First-principles data

According to r2SCAN, tetragonal Ir$_{2}$Si$_{2}$U in I4/mmm has a CIE L* of 77, a color coordinate a* of 0.00, a b* of 1 and a CIELAB chroma of 1.

At the r2SCAN level, rhombohedral AsBBa$_{2}$Pd$_{6}$ in R$\bar{3}$m shows a CIE L* of 75, a color coordinate a* of 2, a b* of 8 and a CIELAB chroma of 8.